Computed values

1. monoclinic hafnia in No. 14, Au at an interstitial site, charge 0, spin 1/2, about C1 symmetry, nucleus: O with 4 Hf at 2.06 to 2.46 Å and 1 Au at 2.35 Å, 2.35 Å from the atom with the most spin: HSE06 (remark: this charge is never the stable one) ¹⁷O isotropic hyperfine coupling constant -63.1 MHz, uniaxial hyperfine constant b of the oxygen-17 nucleus (A∥ = a + 2b) -12.3 MHz, ¹⁷O C_Q -1.35 MHz, EFG asymmetry parameter η 0.88, Voronoi atomic spin population ρ 0.084 electrons, spin-up minus spin-down s occupation in the atom's PAW sphere 0.007 electrons
2. α-quartz silica in No. 154, Au at an interstitial site, charge +2, spin 1/2, about C2 symmetry, nucleus: O with 2 Si at 1.57 to 1.64 Å, 4.17 Å from the atom with the most spin, mean of 2 alike: PBEsol on HSE06 geometries ¹⁷O isotropic hyperfine coupling constant -0.36 MHz, uniaxial hyperfine constant b of the oxygen-17 nucleus (A∥ = a + 2b) -2.07 MHz, ¹⁷O C_Q -5.00 MHz, Voronoi atomic spin population ρ 0.012 electrons